| compound | space group | system | measured | method | remark | result |
|---|---|---|---|---|---|---|
| Bi1 Br2 F2 Na1 | P4mm | (001)-plane biaxial strain: -1% | - | GGA-PBEsol | - | volume 19.2 Å³/atom |
| Al2 O5 Zr1 | Cmcm | [100], [001] shear strain component = +1.12% | - | GGA-PBEsol | - | mean electron effective mass 1.50 m_e |
| BaInBi | I41md | - | - | GGA-PBE | doubtful: it includes the strain energy of another functional's geometry | formation energy -0.55 eV/atom |
| Ca3 Sr1 | Pm-3m | - | - | optB88-vdW | - | volume 44.6 Å³/atom |
| Cu2 Ga1 In1 S4 | I-4 | (001)-plane biaxial strain: -0.5% | - | GGA-PBE | - | strain normal to the (001) plane 0.595 % |
| Ga1 In1 O3 | Cm | +2% uniaxial deformation along [010] | unstrained Ga1 In1 O3 (β-Ga2O3 type, C2/m): band gap 3.3 eV (approximate) | HSEsol | - | computed band gap 2.68 eV |
| Au1 Lu1 S1 Se1 | I4_1md | - | - | PET-MAD-S 1.6 (machine-learned potential) | - | formation energy -1.21 eV/atom |
| In1 N2 Y1 | P3m1 | - | - | PET-MAD-S 1.6+D3(BJ) (machine-learned potential) | - | volume 13.4 Å³/atom |